| Formula | Symmetry | Case | Theory | Remark | IP [eV] |
|---|---|---|---|---|---|
| SnZnS2 | - | In substituting for Zn in a sheet, 1 in 8 | HSE12 | doubtful | 5.4 |
| FeGeOSe | Pca21 | sheet, 1 layer | HSEsol | not the ground state | 5.2 |
| Mg2CdZn2Se5 | Imm2, No. 44 | (100) face, 4.1 Å film | DFT-LDA | - | 6.2 |
| HgSbTeI | Cm, No. 8 | (010) face, 8.5 Å film | HSE06 hybrid DFT | - | 5.5 |
| La2O3 | R-3c, No. 167 | (0001) face, 5.1 Å film | DFT (PBEsol) | - | 3.4 |
| M-GdNbO4 | - | (010) face, 16.5 Å film | r2SCAN meta-GGA | - | 7.3 |
| GeSi4 | I41/amd, No. 141 | (101) face, 11.5 Å film, hydrogen-capped | HSE06 hybrid DFT | - | 5.0 |
| Tl2Cu2ZrS4 | C2/m, No. 12 | (010) face, 3.7 Å film | HSE06 hybrid DFT | - | 5.8 |
| InAlSb2 | R3m, No. 160 | (11-20) face, 11.2 Å film | r2SCAN+rVV10 | - | 4.9 |
| CsHSe | P21/m, No. 11 | (010) face, 11.1 Å film | r2SCAN+SOC | - | 4.4 |
| TiSi2C3 | P3m1, No. 156 | (11-20) face, 7.8 Å film | DFT (PBEsol) | - | 4.6 |
| double perovskite Sc2MnNiO6 | - | (010) face, 5.3 Å film | PBEsol+U | not the ground state | 5.8 |